Simulation summary

| formula | case | theory | average coefficient of linear thermal expansion between 300 K and 2400 K from MD simulations using a universal machine-learning potential [10⁻⁶/K] |
|---|---|---|---|
| wurtzite-derived BeSiN2 | temperature: 2400 | PET-MAD, by classical dynamics | 9.2 |